{"formula": "gaseous TaF", "xc": "PBE0-D3(BJ)", "remark": "spin-orbit coupling is treated only roughly", "Ta-F distance (centre to ligand) [Å]": 1.802, "intrinsic atomic orbital charge on the central Ta [e]": 0.39, "Bader charge on the central Ta [e]": 0.66}